two-atom system of uncharged B and Ir in free space, zero of energy at infinitely separated atoms, lowest electronic state obtained
functional: scalar-relativistic r2SCAN
remark: not checked against measurements; lacks spin-orbit coupling, which matters here
E_int at R = 1.3 Å: 1.816 eV
E_int at R = 1.4 Å: -1.821 eV
E_int at R = 1.5 Å: -3.930 eV